Q: What does r2SCAN give for the (010) face of Mg₂C₃ (dimagnesium tricarbide) [C2/m] (terminated by Mg₂C₃ over Mg₂C₃)?
A: The specific surface energy is 0.77 J/m2.

Task: estimate the HSE06 result for a random alloy of Sn₀.₅Ge₀.₅S [Pnma].
Answer: calculated band gap 1.48 eV

Task: estimate the r2SCAN result for the (111̄) face of monoclinic terbium orthoniobate (terminated by O over Tb, from the bulk band edges) (remark: 4f levels left out).
Answer: VBM depth below vacuum 5.88 eV

Q: What does r2SCAN give for the (001) face of Rh₃Te₂ [Cmcm] (terminated by a half layer of Te over Rh)?
A: The outward relaxation of surface Te atoms relative to the slab center is 0.05 angstrom.